DFT results

* CuRuCoNi in F-43m, cubic: DFT-PBEsol volume 11.7 Å^3/atom